Computed values

The recoil ejection of AlCl(OH2) from the surface of reconstructed a-Al2O3 surface with OH, further modified with 3.6 HCl per nm² (centre-of-mass kick of 10.38 eV on AlCl(OH2) along the outward normal, anchored by 3 Al-O bonds, Al 1.47 Å under the highest atom, 1.11 nm² cell, 0 K, one trajectory, fragment defined as the kicked atoms plus attached ligands, excluding any that came off) was studied in r2SCAN molecular dynamics (remark: may be off, as the trajectory didn't conserve energy well; a learned potential made the glass), where its vertical rise of the escaping fragment at 141.47 fs equals 3.50 Å, its vertical rise of the escaping fragment at 189.79 fs equals 4.00 Å and its vertical rise of the escaping fragment at 247.18 fs equals 4.50 Å.
Within r2SCAN molecular dynamics, the recoil ejection of SiO from the surface of β-Si3N4(10-10) (bare, then 2 N exchanged for 3 O, 3.0/nm²) (outward-normal kick to the whole SiO group incl. shared ligands, 2 Si-N, 1 Si-O and 1 O-Si bonds to the surface, Si 0.88 Å below the highest atom, 1.32 nm² cell, 0 K, one trajectory, 13.9 eV recoil, departing fragment = kicked atoms plus ligands that stayed on them, minus any that broke away) is found to have a vertical rise of the escaping fragment at 7.15 fs of 0.53 Å, a vertical rise of the escaping fragment at 15.75 fs of 1.05 Å, a vertical rise of the escaping fragment at 27.02 fs of 1.55 Å, a vertical rise of the escaping fragment at 43.82 fs of 2.05 Å, a vertical rise of the escaping fragment at 63.62 fs of 2.54 Å and a vertical rise of the escaping fragment at 86.82 fs of 3.00 Å.